Calculated properties

When Ca3GaO [No. 221] ((001)-plane biaxial strain: +1.6%, cell clamped out of plane) is calculated with r2SCAN+rVV10, the near-Fermi-level density of states (DOS, window half-width ≈ 0.2 eV) is 0.646 states/eV per atom, the energy relative to the unstrained structure is 3.827 meV atom⁻¹ and the average in-plane stress (tensile positive) is 1.913 GPa.

We ran LAK on Ti2TaGe [Fm-3m] (on the lattice of Ti2TaSn) and found that its near-Fermi-level density of states (DOS, window half-width ≈ 0.2 eV) is 0.817 states/eV per atom and its mean Fermi velocity ⟨vF⟩ is 3.098 10⁵ m/s.

When Pb3Sn2S4Se [No. 160] (-0.8% equibiaxial strain in (0001)) is calculated with r2SCAN, the wavenumber of the lowest-lying optical phonon at the Brillouin zone centre (negative if imaginary) is -36.54 cm-1.

We ran HSE06 on Ba2SrSc4O9 [No. 166] and found that its density is 5.040 g/cm3, its mean nearest-neighbour distance is 2.177 Å, its unit-cell parameter a is 5.743 Å, its c lattice constant is 23.74 Å, its mean interatomic distance between barium and its 9 nearest neighbouring atoms is 2.833 Å and its mean interatomic distance between strontium and its 9 nearest neighbouring atoms is 2.955 Å.

When TiCuIn [P63/mmc] is calculated with LDA, the volume per atom is 16 Å3/atom.

We ran HSE06 on ScZrN [No. 156] and found that its formation energy per atom is -1.3 eV atom⁻¹.

We ran PBEsol on Co3PdGeSi3 [No. 146] and found that its formation energy per atom is -0.5 eV atom⁻¹.

We ran PBEsol on Zr4CO3 [P2/m] and found that its Debye temperature (elastic) is 611.0 K.

When K2TlInI4 [P2/m] is calculated with PBEsol, the wavenumber of the lowest-lying optical phonon at the Brillouin zone centre (negative if imaginary) is 20.25 cm-1, the orientationally averaged electronic relative permittivity εr,∞ is 4.285 and the n_avg (long-wavelength limit, mean over directions) is 2.070.

When ordered Ba0.5Sr0.5Te [No. 160] is calculated with PBEsol, the vL (polycrystal) is 3.322 km s⁻¹, the isotropic aggregate VS is 1.854 km s⁻¹ and the Debye temperature (elastic) is 181.2 K.

When MgIn2SnAs4 [I-42m] (+1.5% biaxial strain in the (001) plane, other dimensions held) is calculated with CHGNet 0.3.0 (machine-learned potential), the wavenumber of the lowest-lying optical phonon at the Brillouin zone centre (negative if imaginary) is 36.95 cm-1.

When Al4SiGe3P4 [Cm] (+2% biaxial strain in the (001) plane) is calculated with r2SCAN, the energy relative to the unstrained structure is 9.551 meV atom⁻¹ and the average in-plane stress (tensile positive) is 3.514 GPa.

We ran HSE06 on ordered Cd0.5Zn0.5Te [No. 156] (constrained to the PbZnTe2 lattice) and found that its computed band gap is 0.0 eV.

We ran r2SCAN+rVV10 on Ge5C [No. 156] and found that its volume per atom is 19 Å3/atom.

When Ta2V4N3 [No. 12] is calculated with r2SCAN, the mean interatomic distance between tantalum and its 3 nearest neighbouring atoms is 2.096 Å and the mean interatomic distance between vanadium and its 3 nearest neighbouring atoms is 2.022 Å.

When Zr6CSb [No. 148] is calculated with r2SCAN, the formation energy per atom is -0.5 eV atom⁻¹.

When HgAlSBr [No. 156] is calculated with r2SCAN+D3(BJ), the volume per atom is 27 Å3/atom.

We ran HISS on MgVO3 [No. 63] (+1.6% equibiaxial strain in (100)) and found that its magnetic moment per atom is 0.2 μ_B/atom.

When Sn3O2I2 [No. 12] is calculated with SCAN+rVV10, the computed minimum vertical band gap is 1.186 eV.

When CaCsSCl [No. 160] is calculated with rVV10, the bulk modulus B0 is 31 GPa.

We ran LDA on LaAuIn5 [No. 123] and found that its formation energy per atom is -0.4 eV atom⁻¹.

When BaHSI [No. 186] is calculated with r2SCAN, the total (electronic + ionic) dielectric constant is 7.

When ordered RbTa0.75Nb0.25O3 [No. 229] is calculated with PBEsol (remark: without LO-TO splitting), the maximum zone-center phonon frequency (no LO-TO splitting) is 832 cm-1.

When BaAu3Si [No. 221] is calculated with PBEsol, the near-Fermi-level density of states (DOS, window half-width ≈ 0.2 eV) is 0.339 states/eV per atom, the Hill-averaged shear modulus GH is 15.49 GPa, the modulus of elasticity (Hill average) is 43.50 GPa, the direction-averaged ωp is 6.066 eV, the mean ρ0 × λ over crystal directions is 13.62 10⁻¹⁶ Ω m² and the total energy with respect to the I4mm structure is 85.59 meV atom⁻¹.

When AgAlTe2 (silver aluminum ditelluride) [No. 31] ((100)-plane biaxial strain: +1.6%, cell clamped out of plane) is calculated with r2SCAN, the wavenumber of the lowest-lying optical phonon at the Brillouin zone centre (negative if imaginary) is 24.88 cm-1.

When OsIr7 [No. 225] is calculated with SevenNet-0 (machine-learned potential) (remark: without LO-TO splitting), the maximum zone-center phonon frequency (no LO-TO splitting) is 108 cm-1.

When ordered In0.5Ga0.5Sb0.75As0.25 [No. 156] is calculated with PET-MAD-S 1.6 (machine-learned potential), the c44 is 21.00 GPa, the Poisson's ratio (Hill) is 0.279, the HV (empirical estimate) is 3.679 GPa, the vL (polycrystal) is 3.795 km s⁻¹, the isotropic aggregate VS is 2.100 km s⁻¹ and the Debye temperature (elastic) is 223.2 K.

When BiInSb2S6 [No. 160] is calculated with HSE06+D3(BJ), the computed band gap is 1.0 eV.

When ordered In0.25Ga0.75P0.75Sb0.25 [No. 160] is calculated with HSE06, the computed minimum vertical band gap is 0.329 eV.

When WTiRuNi [No. 47] is calculated with optPBE-vdW, the near-Fermi-level density of states (DOS, window half-width ≈ 0.2 eV) is 0.977 states/eV per atom and the mean Fermi velocity ⟨vF⟩ is 4.018 10⁵ m/s.

We ran r2SCAN on Lu2InF7 [No. 65] and found that its formation energy per atom is -3.8 eV atom⁻¹.

When RbMgSbCl6 [P312] is calculated with TASK (remark: doubtful), the electron effective mass m* is 2.81 m_e.